Calculated properties

| formula | space group | method | result |
|---|---|---|---|
| RbMgInP2 | No. 12 | r2SCAN+rVV10 | b-axis hole mass mh,b 0.62 m0; hole effective mass at 7 degrees from the crystallographic a direction 1.1 m0; effective mass of holes at 7° to the ab-plane normal 6.5 m0 |
| Eu3MgTa2O9 | P-3m1 | r²SCAN | mh* (ab plane) 31 m0 |